Computed values

compound; space group; functional; result
hexagonal Zr4PN2S; P-6m2; DFT-r2SCAN; "Zr 4d orbital occupancy per atom 2.8; occupied Zr 4d band center relative to the Fermi level -3.61 eV; P 3p orbital occupancy per atom 3.8; occupied P 3p band center relative to the Fermi level -3.57 eV; N 2p orbital occupancy per atom 4.1; occupied N 2p band center relative to the Fermi level -5.46 eV"
monoclinic Tl2Cr2SnSe6; C2/m; DFT-HSE06; computed bandgap 0.8 eV
triclinic C18H12F3NO3; P-1; r²SCAN+rVV10; computed minimum direct band gap 2.89 eV
tetragonal Sr3Cu2O4F2; I4/mmm; DFT-r2SCAN; mean local plus induced spin moment per Cu atom 0.58 μ_B
tetragonal La2Ni3GaSn4; P-4m2; DFT-r2SCAN; ρ 7.89 g/cc
triclinic AgAlBrCl3; P1; r²SCAN+rVV10; conduction-band effective mass 0.44 m_0
cubic Cs2CaMnCl6; Fm-3m; r²SCAN+U+rVV10; "mean Bader atomic volume of cesium 36.7 Å3; mean Bader atomic volume of calcium 12.7 Å3; mean Bader atomic volume of manganese 11.1 Å3; mean Bader atomic volume of chlorine 31.3 Å3"
orthorhombic NiRh3B2; Ibam; DFT-r2SCAN; "PDOS(E_F) of nickel 3d orbitals per eV per atom of Ni 0.99; PDOS(E_F) of rhodium 4d orbitals per eV per atom of Rh 0.66; PDOS(E_F) of boron 2p orbitals per eV per atom of B 0.10"
rhombohedral La3Ir2; R-3c; DFT-r2SCAN; "plasma frequency 2.64 eV; root mean square (RMS) electron velocity on the Fermi surface 4.42 ×10⁵ m/s; electrical resistivity times electron MFP 32.5 ×10⁻¹⁶ Ω m²; smallest intraband plasma frequency 2.52 eV; maximum plasma frequency 2.88 eV; product of resistivity and electron mean free path along the most favourable axis 28.8 ×10⁻¹⁶ Ω m²"
β-Pb3(PO4)2; R-3m; r²SCAN+rVV10; "single-crystal elastic constant C11 105 GPa; single-crystal elastic constant C12 96.3 GPa; single-crystal elastic constant C13 49.9 GPa; single-crystal elastic constant C33 150 GPa; single-crystal elastic constant C44 27.3 GPa; single-crystal elastic constant C14 5.7 GPa"
orthorhombic Mg5HfAu6; Immm; DFT-r2SCAN; "plasma frequency 5.49 eV; root mean square (RMS) electron velocity on the Fermi surface 7.89 ×10⁵ m/s; electrical resistivity times electron MFP 13.7 ×10⁻¹⁶ Ω m²; smallest intraband plasma frequency 4.62 eV; maximum plasma frequency 6.30 eV; product of resistivity and electron mean free path along the most favourable axis 10.9 ×10⁻¹⁶ Ω m²"
marcasite-type ruthenium diantimonide; Pnnm; DFT-r2SCAN; "EFG V_zz (Ru) 14.4 ×10²¹ V/m²; Ru-site field-gradient asymmetry parameter 0.83; Ru quadrupolar coupling constant C_Q (absolute value) 160 MHz; maximum ruthenium nuclear quadrupole resonance (NQR) frequency 43.6 MHz; EFG V_zz (Sb) -25.2 ×10²¹ V/m²; Sb-site field-gradient asymmetry parameter 0.67"